Calculated properties

TaPt₅ (P2/m)
functional: r²SCAN
a: 3.937 angstrom
b-axis lattice constant: 4.014 angstrom
c lattice constant: 6.223 angstrom
theoretical density: 20.58 g/cc
average nearest-neighbor distance: 2.735 angstrom
mean interatomic distance between tantalum and its 12 nearest neighbouring atoms: 2.772 angstrom

dinickel germanide (P6₃/mmc), (112̄0) plane strained biaxially by +1%, remaining dimensions unchanged
functional: PBEsol
DOS near E_F (about ±0.2 eV): 0.624 states/eV per atom
elastic strain energy: 3.040 meV atom⁻¹
mean in-plane stress (negative in compression): 4.017 GPa

ordered Al₀.₂₅Ga₀.₇₅Se₂ (P1)
functional: r2SCAN+D3(BJ)
conduction-band effective mass: 0.34 m₀

Cs₂TaOCl₅ (I4mm)
functional: PBEsol
C13: 7.36 GPa
C33: 18.51 GPa
C44: 6.58 GPa
Poisson's ratio (Hill): 0.269
longitudinal sound speed in the polycrystalline material: 2.227 km/s
polycrystalline shear wave velocity: 1.251 km/s

C₂F₆O₃ (P1̄), under 1.5 GPa pressure
functional: r2SCAN+D3(BJ)
longest O bond length in the first coordination shell: 1.428 angstrom
dilatation ΔV/V: -10.46 %

Ba₂IrCu (R3m), under 0.5 GPa pressure
functional: r²SCAN
dilatation ΔV/V: -2.404 %

ScZrAl4 (F-43m)
functional: r²SCAN
calculated energy gap: 0.0 eV

TiAl₇ (Fm3̄m)
functional: r²SCAN
electron-phonon coupling constant λ: 0.618
conduction-electron mean free path at 300 K: 5.711 nm

HfTiSe2Te2 (P3m1), on the lattice of HfZrSe2Te2
functional: LDA
DOS near E_F (about ±0.2 eV): 0.366 states/eV per atom

GaBP₂ (R3m), (101̄0) plane strained biaxially by +1.5%, remaining dimensions unchanged
functional: r²SCAN
average nearest-neighbor distance: 2.089 angstrom
distance from gallium to the closest atom in its first coordination shell: 2.266 angstrom
longest Ga bond length in the first coordination shell: 2.375 angstrom

Lu2O2S (P-3m1)
functional: r²SCAN
softest optical mode frequency at q = 0 (negative if unstable): 103.8 cm^-1
orientation-averaged phonon thermal conductivity at 300 K: 15.07 W/(m·K)
κ_ph(300 K) perpendicular to the c axis: 17.05 W/(m·K)
c-axis lattice thermal conductivity at 300 K: 11.12 W/(m·K)
average lattice thermal conductivity of the isotopically pure crystal at 300 K: 15.13 W/(m·K)

Sc₂HfCdC (P4/mmm)
functional: HSE06
DOS near E_F (about ±0.2 eV): 0.234 states/eV per atom

Ba₄Li₃AgSb₄ (Imm2)
functional: LDA
remark: doubtful
conduction-band effective mass: 0.32 m₀

K₃HfZr₂Te₆ (Cm)
functional: mTASK
calculated energy gap: 0.0 eV

Nb₃Cu (Pm3̄n)
functional: PBEsol
Poisson's ratio (Hill): 0.323
longitudinal sound speed in the polycrystalline material: 5.676 km/s
polycrystalline shear wave velocity: 2.903 km/s
elastic-constant Debye temperature T_D: 382.8 K

Cu2ZnCl4 (I-42m)
functional: PBEsol
remark: without LO-TO splitting
top zone-centre optical mode: 285 cm^-1

ZnV₂Te₄ (C2/m)
functional: r²SCAN
magnetic moment per atom: 0.6 μB per atom

AlSnTe3 (P-31m), +2% biaxial strain in the (0001) plane, other dimensions held
functional: LDA
elastic strain energy: 8.035 meV atom⁻¹
mean in-plane stress (negative in compression): 2.110 GPa

NiAs-type TiAs (P63/mmc)
functional: rev-vdW-DF2
DOS near E_F (about ±0.2 eV): 0.827 states/eV per atom
⟨v_F⟩: 2.920 10⁵ m/s

MgCd3Te4 (R3m)
functional: LMBJ
calculated smallest direct gap: 1.945 eV

CuAg₇P₄ (P4̄3m)
functional: r²SCAN
DOS near E_F (about ±0.4 eV): 0.418 states/eV per atom
highest Γ-point phonon frequency of the simulation cell: 272.0 cm^-1
alloy formation enthalpy from the Fm3̄m parent compounds Cu₂P and Ag₂P: 23.06 meV atom⁻¹

NOIF₄ (I4cm), under 3 GPa pressure
functional: DD-r2SCANH
calculated energy gap: 3.3 eV

InAl3P3As (Amm2), at 0.5 GPa
functional: r²SCAN
remark: without LO-TO splitting
top zone-centre optical mode: 421 cm^-1

CaYPt2 (P4/mmm), -0.75% uniaxial strain along [001]
functional: PET-OMat-S (machine-learned potential)
softest optical mode frequency at q = 0 (negative if unstable): 68.18 cm^-1

TiCu₂Al (P4mm)
functional: r²SCAN
(ρλ)_ab: 11.35 10⁻¹⁶ Ω m²
c-axis resistivity–mean free path product: 9.006 10⁻¹⁶ Ω m²

Cs2Na2SeTe (P4mm)
functional: r2SCAN0
calculated smallest direct gap: 3.908 eV

SnHfSiGeO₇ (P1)
functional: optPBE-vdW
V/N: 14 Å³ per atom

BaCaIn₂N₂ (Imma)
functional: HSE06
DOS near E_F (about ±0.4 eV): 0.143 states/eV per atom

MgPb₄TeS₃Se (Cm)
functional: HSE06
V/N: 27 Å³ per atom

rhombohedral BaTiO3 (R3m), +2.4% biaxial strain in the (0001) plane, other dimensions held
functional: PBEsol
elastic strain energy: 14.32 meV atom⁻¹
mean in-plane stress (negative in compression): 6.989 GPa

Ag₂SbGaO₄ (P3̄m1)
functional: r²SCAN
formation energy from the elements: -0.9 eV/atom

B₂Al₄P₃As₃ (P3m1)
functional: r2SCAN+D4
conduction-band effective mass: 0.19 m₀